crystal  space group  method  lattice constant a [Å]  lattice constant c [Å]  density [g/cm³]  mean distance to the nearest neighbour [Å]
CrVS4  P-6m2  PBE+D3(BJ)  3.068  11.68  4.030  2.305